DFT results

Formula & Symmetry & Method & Remark & E$_{form}$ [eV per atom] \\
\hline
Ni2AgSn4 & R-3m & DFT-HSE06 & doubtful: it includes the strain energy of another functional's geometry & -0.16 \\
Sc$_3$Pd$_2$Al$_2$Ga$_2$ & #6 & MS-PBEl & doubtful: it includes the strain energy of another functional's geometry & -0.85 \\
La$_2$PuB$_6$C$_3$ & #166 & DFT-r2SCAN & not the ground state & -0.52 \\
CaY2O4 & Cmcm & DFT-PBEsol & - & -3.45 \\
delafossite ScAgO$_2$ & - & DFT-r2SCAN & - & -2.51 \\
FeIr3Zn2 & Cmmm & DFT-HSE06 & doubtful: it includes the strain energy of another functional's geometry & -0.31 \\
ordered BaLaSi$_{1.5}$Ge$_{0.5}$ & #8 & DFT-HSE06 & - & -0.69 \\
Na$_2$AgCl$_3$ & #71 & DFT-PBEsol & - & -1.36 \\
CoSn$_2$ & #140 & AM05 & doubtful: it includes the strain energy of another functional's geometry & -0.16 \\
Ni$_4$AgAl$_5$ & #123 & DFT-r2SCAN & - & -0.55 \\
CsBaTeF & #129 & SevenNet-0 (machine-learned potential) & doubtful: it relaxed to a cell whose proportions differ from the given one's by over 8% & -2.13 \\
CaPd$_2$Sb & #62 & SCAN+rVV10 & doubtful: it includes the strain energy of another functional's geometry & -0.86 \\
La$_6$CN$_2$O$_3$ & #12 & MACE-MPA-0 (machine-learned potential) & - & -2.05 \\
KNa$_2$GaH$_6$ & #225 & DFT-r2SCAN & - & 0.00 \\
HfTi$_3$N & #38 & r²SCAN+rVV10+SOC & - & -0.84 \\
AgSnAsTe$_3$ & #11 & DFT-PBEsol & - & -0.08 \\
Ti$_2$ZrMoSe$_6$S$_2$ & #5 & r²SCAN+rVV10 & - & -1.21 \\
Ta2W6NbMo & Amm2 & optB86b-vdW & doubtful: it includes the strain energy of another functional's geometry & -0.07 \\
ordered Mg$_{0.5}$Hg$_{0.5}$Te & #31 & AM05 & - & -0.50 \\
CaYLuO$_4$ & #36 & DFT-PBEsol & - & -3.44 \\
Nb4Al2CN & P-3m1 & PET-OMat-S (machine-learned potential) & - & -0.61 \\
Pt$_7$Cu$_2$ & #162 & PET-OMAD-S (machine-learned potential) & - & -0.09 \\
MgRh2Bi4 & R-3m & DFT-HSE06 & doubtful: it includes the strain energy of another functional's geometry & -0.33 \\
Fr$_9$BiSb$_2$ & #71 & PET-MAD-S 1.6 (machine-learned potential) & - & -0.26 \\
ScRh$_6$Ga$_5$ & #65 & optB88-vdW & doubtful: it includes the strain energy of another functional's geometry & -0.72 \\
Ti$_2$Mo & #139 & DFT-r2SCAN & - & -0.05 \\
SrCaMgAsSb & #36 & DFT-PBEsol & - & -1.02 \\
Ca$_2$Mg$_3$InZn$_8$ & #115 & DFT-PBEsol & - & -0.18 \\
TaNb$_2$Mo$_3$ & #38 & PET-OMAD-S (machine-learned potential) & - & -0.08 \\
Nb$_3$PdS$_6$ & #148 & PET-OMAD-S (machine-learned potential) & - & -1.01 \\
SrMg$_6$In$_2$ & #123 & DFT-HSE06 & - & -0.17 \\
Y$_2$Cu$_3$Ga$_2$ & #12 & DFT-HSE06 & - & -0.46 \\